r2SCAN gives Cl-for-Ti substitution at the (113) twin boundary of C54-TiSi2 (solute coverage 1.4 nm⁻², axes a < b < c) (remark: not checked against measurements) a minimum E_seg with respect to an equivalent bulk TiSi2 site (negative if bound) of -3.09 eV.